{"compound": "PbVAsO6", "space_group": "P312", "method": "r²SCAN", "formation energy [eV per atom]": -1.80}
{"compound": "Hf3Rh2Co", "space_group": "P4/mmm", "method": "PET-OMat-S (machine-learned potential)", "formation energy [eV per atom]": -0.70}